Simulation summary

- MnCaBa2N4 (space group Pbca): r²SCAN electric field gradient V_zz at Ca 2.89 ×10²¹ V/m², η of the EFG at Ca 0.89, magnitude of e²qQ/h at the Ca site 2.85 MHz, highest zero-field quadrupole resonance frequency of the Ca nuclei 0.560 MHz, electric field gradient V_zz at Mn -4.13 ×10²¹ V/m², η of the EFG at Mn 0.83
- Ni5Mn4Si3 (space group Amm2): r²SCAN net spin moment 0.00 μ_B/atom
- Pd5NbAs (space group P4/mmm): r²SCAN bulk modulus B 172 GPa
- Ga7Zn5La (space group Imm2): r²SCAN lightness (L*) 91, color coordinate a* 1, CIELAB b* 1, chroma in the CIE L*a*b* colour space 1